- NbZrB₂ (#38), neutral zirconium vacancy, relative to the pure elements, supercell of 28 atoms: MACE-MPA-0 (machine-learned potential) defect formation enthalpy ΔHf 4.22 eV
- CdAt₂ (#166), two-dimensional crystal, 1-layer: r2SCAN+D3(BJ) calculated energy gap 2.36 eV
- ordered Hg₀.₅Zn₀.₅S₀.₇₅Te₀.₂₅ (#156): HSE06 (remark: doubtful: it includes the strain energy of another functional's geometry) formation energy -0.48 eV per atom
- ordered LaPd₃Sn₀.₅Ge₀.₅ (#12): HSE06 calculated energy gap 0.00 eV
- Zn₅Ag₂Ru (#12), gallium on the zinc site (next to 4 Ru and 8 Zn), 1 out of 20: r²SCAN energy of substitution 0.03 eV
- SnTaZr₂Se₈, neutral selenium vacancy (site 4 of 8) in a sheet, 36-atom simulation cell: r²SCAN density of electronic states g(E) within roughly 0.4 eV on either side of the Fermi level 0.202 states/eV per atom
- LaAgCu, (110) film, about 8 Å thick (on the ordered crystal's own axes): PBEsol density of electronic states g(E) within roughly 0.2 eV on either side of the Fermi level 0.776 states/eV per atom
- BaGa (I4/mmm), neutral Ga vacancy, 64-atom cell: r²SCAN (remark: doubtful: the cells may differ in a second way, such as a distortion that only some of them made, so their differences needn't come from the stated change) max. displacement of host atoms 0.246 Å
- La4Co3NiO10 (P-1): HSE06 calculated energy gap 2.70 eV
- CuMoTiHf (#99): PBEsol C13 108.0 GPa, C33 207.8 GPa, C44 50.17 GPa, ν (Hill average) 0.346, polycrystalline P-wave velocity 4.694 km/s, speed of sound (shear waves, polycrystal) 2.276 km/s
- HfPd₅CoGe₄ (#38): AM05 (remark: doubtful: it includes the strain energy of another functional's geometry) mixing energy relative to Co₆HfGe₄ and Pd₆HfGe₄ in the P6̄m2 structure 10.30 meV per atom
- WTaC (#164), niobium on the tantalum site (site 2 of 2), 25% Nb substitution: PBEsol density of electronic states g(E) within roughly 0.4 eV on either side of the Fermi level 0.358 states/eV per atom
- Ba2UZnO6 (Fm-3m), neutral U vacancy, 40-atom cell: B3PW91 (remark: doubtful: the moment doesn't fit the electron count, so bands are partly filled on this k-mesh) calculated largest Eg near the Fermi energy 2.446 eV, calculated gap between the highest occupied and lowest unoccupied levels 0.000 eV, total magnetization of the cell 1 μB, largest on-site spin moment 0.050 μB
- BiInTi₆ (#200), neutral bismuth vacancy, 32-atom simulation cell: HSE06 density of electronic states g(E) within roughly 0.4 eV on either side of the Fermi level 1.171 states/eV per atom
- ReSTe (#2), two-dimensional crystal, 3-layer: HSE06+D3 ionisation energy 5.42 eV
- Sc₃GeTe₂ (#15), (010) slab, film thickness 18.1 Å: SOGGA density of electronic states g(E) within roughly 0.2 eV on either side of the Fermi level 0.477 states/eV per atom